Calculated properties

compound  case  method  remark  result
amorphous InGaZnO4 (cooled at 270 K/ps)  Ga atom (bonded to 4 O at 1.83 to 1.89 Å) (the higher in coupling of 2 such), defect-free, quenched sample 4  LAK on r²SCAN geometries  such values missed their lab check; a learned potential made the glass  C_Q(⁷¹Ga) 13.7 MHz
OH-terminated amorphous SiO2 (4.1 OH nm⁻²)  H2O adsorbed on a full inhibitor layer of bis(dimethylamino)dimethylsilane (bound by SiMe2(NMe2)2 + H* → SiC4H12N* + C2H7N; 2.1 per nm²), supercell area of 1.45 nm²  transition-state theory on ωB97M-V//r²SCAN+rVV10  r2SCAN+rVV10 missed its lab check on layers' densities and losses; one patch of a glass that a learned potential made; the slab has a lower form  Arrhenius activation energy for molecular desorption (250 °C) 0.50 eV; log10 of the molecular desorption rate constant in s⁻¹ at 150 °C 11.1; log10 of the molecular desorption rate constant in s⁻¹ at 250 °C 12.3; log10 of the molecular desorption rate constant in s⁻¹ at 350 °C 13.0